* M-phase (P21/c) HfO₂ (110) film with 8 layers of metal ions and vacuum on both sides, bare slab subjected to a biaxial strain of -1.5%: r2SCAN+rVV10 (remark: not checked against measurements) ⟨d_bond⟩ in cation layer 1 from the surface (both faces averaged) 2.053 Å, ⟨d_bond⟩ in cation layer 2 from the surface (both faces averaged) 2.112 Å, ⟨d_bond⟩ in cation layer 3 from the surface (both faces averaged) 2.109 Å, ⟨d_bond⟩ in cation layer 4 from the surface (both faces averaged) 2.114 Å
* Lu₇Te (Cmcm), r2SCAN-relaxed structure, a < b < c: r2SCAN+SOC (remark: a lower, magnetic state may exist) ⟨vF⟩ 2.25 ×10⁵ m/s
* alpha-gallium oxide (R3̄c), interstitial Si atom (Siᵢ): r2SCAN with HSE06 band edges + a hydrogenic model with r2SCAN's band mass (remark: a lower state may be missing; the host's gap may be too narrow) E(+/2+) - E_VBM 4.57 eV, E_CBM - E(+/2+) 0.07 eV, E(0/+) - E_VBM 4.62 eV, E_CBM - E(0/+) 0.02 eV
* bare TiN(100) slab, reaction MoCl5 → MoCl5* (between the inhibitors) at a full inhibitor layer of aniline (bound by aniline → C6H6N* + ½ H2; 4.5 per nm²), 1.78 nm² periodic slab, gas held at 10 Pa: transition-state theory on optB88-vdW//r2SCAN+rVV10 (remark: not checked against measurements; from a constrained structure, not a true saddle; its electronic state is in doubt; the adsorbed precursor is ionized, so this holds only at about one per cell; the product can fall back, so it assumes a further step that takes 1 s; the top may be a constrained point on the way into the layer; with estimated vibrations) log10 of the net turnover frequency in s⁻¹ at 250 °C, neglecting competing reactions -4.4, log10 of the net turnover frequency in s⁻¹ at 400 °C, neglecting competing reactions -5.2, log10 of the net turnover frequency in s⁻¹ at 550 °C, neglecting competing reactions -7.0
* amorphous InGaZnO₄ cooled from the melt at 270 K/ps, H atom (of a hydroxyl; nearest O at 0.975 and 1.99 Å; its O has Ga at 2.01 Å (which has 4 O), Zn at 2.09 Å (5 O), In at 2.23 Å (5 O)) at an O vacancy holding two H (charge +2; as one H on metal and a hydroxyl; the missing O was bonded to 2 In, 1 Ga and 1 Zn; nearest metals Ga at 1.7 Å, Zn at 2.2 Å, In at 2.3 Å, In at 2.3 Å and In at 3.7 Å): r²SCAN (remark: such values missed their lab check, which had only other elements; a learned potential made the glass) ²H C_Q 0.267 MHz, EFG asymmetry parameter η 0.00
* 4H-silicon carbide (P6₃mc), complex formed by a P substitutional on Si and an interstitial H atom (P_{Si}–Hᵢ), lowest-energy configuration for each charge state: HSE06 (remark: the pair may not be bound; its two charges lie on unlike sites or axes; not checked against measurements) E(0/2+) - E_VBM 1.34 eV, rate of change with pressure of ET − EV for the (+2/0) level 1 meV/GPa, pressure coefficient of EC − ε(+2/0) 1 meV/GPa
* single Rh adatom on the fcc Rh (210) surface, non-reconstructed surface: GGA-PBEsol (remark: the same calculation in r2SCAN missed its lab check; this ideal face wouldn't be stable in equilibrium) migration barrier along [001] 1.50 eV, migration barrier across [001] 1.50 eV
* gaseous MnH(CO)5⁺, doublet, cation of: pentacarbonylhydridomanganese: ωB97X-D3(BJ) Hirshfeld charge on Mn 0.07 e, Hirshfeld charge on H 0.00 e, lowest carbonyl ligand Hirshfeld charge q(CO) 0.15 e, maximum Hirshfeld ligand charge q_max(CO) 0.22 e, Hirshfeld atomic spin population of manganese 0.93, Hirshfeld atomic spin population of hydrogen -0.01
* bimolecular gas-phase exchange SiCl(CH₃)₃ + AlH₃ → SiH(CH₃)₃ + AlH₂Cl: PW6B95-D3(BJ)//ωB97X-D3(BJ) (remark: not checked against measurements) singlet TS enthalpy relative to isolated reactants (T = 298 K) 1.3 kJ mol⁻¹
* a free-standing (001) film of 6 cation layers cut from anatase (I41/amd) TiO2, at -2% biaxial strain, bare: r2SCAN+rVV10 (remark: not checked against measurements) γ_surf (mean of both faces, relative to the equally strained crystal) 1.28 J/m2, size of the vacuum-level shift from one face to the other 0.00 eV
* gaseous Si(NEtMe)(OMe)2, name: (ethylmethylamido)dimethoxosilicon: binary-encounter-Bethe (BEB) theory on Hartree-Fock orbitals with an ωB97M-V threshold (remark: not checked against measurements) σ_ion (total, electron impact, 8 eV) 0.149 Å², σ_ion (total, electron impact, 10 eV) 0.474 Å², σ_ion (total, electron impact, 12 eV) 0.935 Å², σ_ion (total, electron impact, 15 eV) 2.40 Å², σ_ion (total, electron impact, 20 eV) 6.50 Å², σ_ion (total, electron impact, 30 eV) 13.4 Å²
* wurtzite AlN with Ca on 16.7% of the cation sites and Si on 16.7% of the cation sites, (0001) film at -1% biaxial strain, one quasi-random Al32Ca8Si8N48 cell, single domain: GGA-PBEsol (remark: not checked against measurements; functionals disagree widely) e33 0.99 C/m²
* AlZr₃ (Pm3̄m): r2SCAN + Boltzmann transport with electron-phonon scattering (remark: this method missed its lab check) ρph(295 K) 36.0 μΩ cm, carrier mean free path of the electrons at 295 K, as the ρλ product over the electron-phonon resistivity 4.07 nm
* Cl-terminated α-cristobalite SiO₂(101) (4.9 Cl nm⁻²), etch step (*O)3SiCl + HF(g) + NH3(g) → (*O)3SiF + HCl(g) + NH3(g) (HF replacing Cl, with NH3 as the proton's relay), periodic slab with a lateral area of 1.63 nm²: transition-state theory on r2SCAN+rVV10 (remark: this method missed its lab check on barriers; the products lie above the transition state) log₁₀ of the surface reaction rate constant k (s⁻¹) from the adsorbed state at 25 °C 5.4, log₁₀ of the surface reaction rate constant k (s⁻¹) from the adsorbed state at 250 °C 7.6, log₁₀ of the surface reaction rate constant k (s⁻¹) from the adsorbed state at 600 °C 8.8
* Bi substituting for Al at the Σ7 (321)[-111] symmetric tilt grain boundary in fcc Al, bismuth at an areal density of one atom per 0.30 nm² of interface, tensile loading normal to the interface at 0 K, transverse lattice held constant, 52-site bicrystal with a minimum width of 4.9 Å and interfaces 14 Å apart, strain based on the impurity-free bicrystal's length: r²SCAN (remark: a rearranged structure's, as it gave way in part first, so it may depend much on the loading steps) distance between the Al-Al neighbours that the load stretches most (at the highest stress) 5.65 Å, radius of the largest void, to the nearest nucleus (at the highest stress) 2.6 Å, largest lateral slip between neighbouring atoms (at the highest stress) 2.4 Å
* zinc-blende GeSi (F-43m), S on Ge's site: r2SCAN with HSE06 band edges (remark: a further charge may be stable) most positive stable charge state 2 e, minimum stable charge state 0.00 e
* clean In₂O₃(111) surface of the bixbyite phase, reaction In* + 3 HCl(g) + 2 NH3(g) → In vacancy holding 3 H + InCl3(NH3)2(g) at a top In atom (originally bonded to 5 O), lateral cell area of 1.78 nm²: r2SCAN+rVV10 (remark: not checked against measurements) overall reaction energy, normalised to the number of atoms removed -3.65 eV
* gas-phase dissociative ionization e⁻ + RhMe(CO) → RhMe + CO⁺ + 2 e⁻: PBE0-D3(BJ)//ωB97X-D3(BJ) (remark: not checked against measurements; a ground state's spin is unsure) thermochemical threshold Eth(0 K) 16.11 eV
* 2×1-reconstructed clean Si(001), reaction SiH2Cl2(g) → SiHCl2* + H* (dissociative adsorption) at neighbouring atoms of two dimers in one row (bare Si and bare Si), 2.36 nm² slab cell: rev-vdW-DF2//r2SCAN+rVV10 (remark: r2SCAN+rVV10 missed its lab check on barriers; the path was followed in a higher electronic state) activation barrier relative to the adsorbed state 0.26 eV, apparent activation energy (TS relative to the separated reactants) -0.13 eV, activation energy of the reverse reaction 1.74 eV, overall activation energy, largest rise from any state to a later one 0.26 eV
* electron-impact ion-pair formation from gas-phase GaFCl₂ giving GaFCl⁺ and Cl⁻: ωB97M-V//ωB97X-D3(BJ) (remark: not checked against measurements) thermochemical threshold Eth(0 K) 9.14 eV
* Si–O scission by 2 HF(aq) in the Si(OH)₂F-OSiH₃ cluster representing SiO₂, with 3 extra waters treated explicitly, 1 mol L⁻¹ preassembled etchant, via an associative path other than the lowest path identified: ωB97M-V/SMD//B3LYP-D4 (remark: this method missed its lab check) effective activation Gibbs energy at 25 °C (maximum rise above the lowest preceding minimum, reactants included) 49.9 kJ mol⁻¹
* NH₂ adsorbed on Mo(110) already carrying 8.0 O adatoms per square nanometre, simulation cell of 1.12 nm² in the surface plane: rev-vdW-DF2 nearest surface Mo distance from adsorbate N 2.18 Å, N–H bond length in the adsorbate 1.03 Å
* Al-substituted m-phase Hf₀.₅Zr₀.₅O₂ (P21/c) with an Al cation fraction of 6.25% and a compensating O-vacancy fraction of 1.56%, zero pressure, one Hf₁₅Zr₁₅Al₂O₆₃ SQS: r2SCAN+rVV10 mean qB(Al) 2.59 e, mean qB(Hf) 2.72 e, mean qB(Zr) 2.68 e, mean qB(O) -1.37 e
* *CH₂OH → *CH₂ + *OH on the Si-terminated (112) facet of tetragonal-phase WSi₂: harmonic transition-state theory on RPBE//rev-vdW-DF2 log10(kf/s⁻¹) at 200 °C 0.7, log10(kf/s⁻¹) at 300 °C 2.7, log10(kf/s⁻¹) at 400 °C 4.1
* Pd₄S (tetrapalladium sulfide) (P4̄2₁c), r2SCAN-optimized geometry: HSE06 + Boltzmann transport with a constant mean free path (remark: not checked against measurements) transverse orbital magnetoresistance Δρ/ρ at Bλ = 100 T nm (averaged over three axes) 1.4 %, transverse orbital magnetoresistance Δρ/ρ at Bλ = 1000 T nm (averaged over three axes) 38 %, longitudinal orbital magnetoresistance Δρ/ρ at Bℓ = 100 T nm, averaged over three axes 0.62 %, longitudinal orbital magnetoresistance Δρ/ρ at Bℓ = 1000 T nm, averaged over three axes 13 %
* hydroxylated monoclinic ZrO2(-111), with 4.5 bridging OH per nm², reaction O-H* + Ru(EtCp)2 → O-Ru(EtCp)* + EtCpH (Ru(EtCp)2 = bis(ethylcyclopentadienyl)ruthenium) at a full inhibitor layer of ethanol (bound by EtOH + OH* → C2H5O* + H2O; 4.5 per nm²), less one molecule per cell,, 1.33 nm² cell, gas at 10 Pa: transition-state theory on rev-vdW-DF2//r2SCAN+rVV10 (remark: not checked against measurements; with estimated vibrations) Arrhenius activation energy of the reaction from the adsorbed state at 250 °C 2.30 eV, base-10 logarithm of the unimolecular rate constant from the adsorbed state in s⁻¹ at 250 °C -9.7, decadic logarithm of the reverse reaction rate constant, k in s⁻¹, at 250 °C 7.8, Arrhenius-form activation energy for release of the gaseous product from the surface at 250 °C 0.93 eV, log10 k_des (k_des in s⁻¹) for the gaseous product at 250 °C 11.0, log10 of the reaction probability per impingement at T = 250 °C -21.9
* diffusion of the pair of substitutional S and a vacancy on Rh sites in bulk CsCl-type RhAl: GGA-PBEsol (remark: not checked against measurements) migration energy 3.43 eV
* gaseous InMe(OAc)⁺, singlet, cation of: (acetato)(methyl)indium: ωB97X-D3(BJ) zero-point energy EZP 2.397 eV
* loss of Cl from Al(CH₃CH(CH₂)CH₃)Cl* forming Al(CH₃CH(CH₂)CH₃)* and Cl* over RuAl(100) (Al-terminated): optB88-vdW//rev-vdW-DF2 (remark: the same calculation in rev-vdW-DF2 missed its lab check) activation energy from the adsorbed reactant 0.53 eV
* rock-salt SnP (Fm-3m), (001) top surface, current along [110], single crystal with fully diffuse surfaces: r2SCAN + a Boltzmann size-effect model (remark: not checked against measurements; its bulk resistivity comes from a calculation that missed its lab check) thin-film resistivity at 295 K and 5 nm thickness 13.7 μΩ cm, thin-film resistivity at 295 K and 10 nm thickness 11.5 μΩ cm, thin-film resistivity at 295 K and 20 nm thickness 10.3 μΩ cm
* porous OSG (SiCOH) with CH3/Si = 2/3 (Si₂₇C₁₈O₄₅H₅₄ cell), reaction Si-CH3 + HF → Si-F + CH4 of one molecule with one Si-CH3 bond, at one 1.84 Å bond picked for a low product, with the attacked Si bonded to 3 O and 1 C, and the leaving C to 3 H and 1 Si at angles of 109°, 111° and 113° to the bond, in the product: r2SCAN+rVV10 (remark: the glass is a bond-switching model) interatomic distance from the attacked Si center to the F of the reacting molecule 1.59 Å
* one Pd atom on free-standing monolayer h-BN with a 21.8° tilt boundary of pentagons and heptagons, with N-N bonds: r2SCAN+rVV10 (remark: this method missed its lab check) depth of the deepest binding site below the free-atom energy (positive if bound) 1.39 eV, ΔETS for atom permeation, referenced to the gas-phase atom 1.72 eV, energy at the most stable site relative to bulk Pd 3.05 eV, formation energy of the pass-through transition state, referenced to bulk Pd 6.16 eV, most favourable site energy, adatom on the perfect sheet taken as zero -0.09 eV, ΔETS for passing through the sheet (ref. adatom on pristine sheet) 3.01 eV